Simulation summary

Calculations on O8 Si1 Sn2 Ti1 (#2) (cell parameters taken from TiSn₂GeO₈) with hybrid DFT (HSE06) yield a calculated band gap of 3.39 eV.

Calculations on MgZn (Pm-3m) (at 2.5 GPa) with DFT-LDA yield a calculated band gap of 0.00 eV. Experiment gives MgZn (oP4 (AuCd type), Pmma) at ambient pressure a band gap of 0 eV (a metal, no gap).

With HSE06@PBE, we obtain for W2MoO9 (Cmmm) (+3.38% shear strain between [001] and [100]) a calculated band gap of 1.86 eV.

With rev-vdW-DF2, we obtain for Ge4SSe2Te (Pm) a calculated band gap of 0.65 eV.

Calculations on Ge1 Pb1 Pd4 (#187) with PBE+rVV10L yield a calculated band gap of 0.00 eV.

With GW (G₀W₀@PBE), we obtain for ordered WSe₁.₅Te₀.₅ (#156) a calculated band gap of 1.01 eV.

With hybrid DFT (HSE06), we obtain for Ge3 Hf1 O9 Ti2 (#99) (remark: doubtful: the step to a band edge, which was taken from another method's bands, may not hold here) a calculated band gap of 2.69 eV.

Calculations on Al4PAs2Sb (Pm) with PBE0 yield a calculated band gap of 2.04 eV.

With DFT (r2SCAN), we obtain for AlInPAs (R3m) (+0.8% biaxial strain in the (11-20) plane) a calculated band gap of 1.40 eV.

Calculations on ordered CdS₀.₅Se₀.₅ (#8) (ε_biax = +0.5% in the (100) plane) with PBE0 yield a calculated band gap of 2.34 eV.

Calculations on C1 Hf1 Mo1 N1 (#6) ((001) biaxial strain, ε_∥ = +1.5%, ε_⊥ = 0) with DFT (PBE) yield a calculated band gap of 0.00 eV.

With RPBE+D3, we obtain for ordered Sn₀.₂₅Ge₀.₂₅Si₀.₅O₂ (#65) (ε_biax = -1.6% in the (001) plane) a calculated band gap of 2.46 eV.

Calculations on 14H-silicon carbide (at a pressure of 5 GPa) with PBE0@PBE yield a calculated band gap of 3.39 eV. In experiments on SiC (phase not stated) at ambient pressure, the band gap is 3.26 eV.

Calculations on Li₄AgI₅ (lithium silver iodide) (#139) with vdW-DF-cx yield a calculated band gap of 1.52 eV.

With HSE06@PBE, we obtain for zinc-blende beryllium sulphide (#216) a calculated band gap of 4.07 eV. Experiment gives it a band gap of 5.5 eV.

With PBE+D3(BJ), we obtain for Li3PS4 (I-42m) (+1.5% biaxial strain in the (110) plane, other dimensions held) a calculated band gap of 2.74 eV.